Computed values

[r2SCAN meta-GGA] amorphous InGaZnO4, Ga atom (bonded to 4 O; 2.37 Å from the defect) at interstitial H (charge -1; as a hydroxyl; nearest metals Ga at 2.4 Å, Ga at 2.5 Å, Ga at 2.7 Å, In at 2.8 Å and Ga at 2.9 Å) (remark: not checked against measurements; a learned potential made the glass; it may ionize in a larger cell; metals trap two of the electrons, and in HSE06 such forms are almost never as stable as charge +1; without the cell's charged background, about 0.2 eV higher per unit of positive charge; with the core hole its sign may differ): initial-state chemical shift of the Ga 1s binding energy from its mean in the defect-free film = 0.27 eV, defect-induced initial-state shift in the Ga 1s binding energy of the same atom = 0.46 eV